First-principles data

r2SCAN+rVV10 gives a shorted capacitor of polar (Pca21) Hf0.5Zr0.5O2 (001) between Mo(110) electrodes (8 cation planes thick, ordered alloy, bcc Mo strained to fit the film, single domain, polarization counted from cubic fluorite, with Ge in place of all the outermost cations at its top interface, polarized away from the top interface) (remark: not checked against measurements; the film became distorted at an interface) a mean out-of-plane polar cation-anion offset in the bulk of 0.29 Å.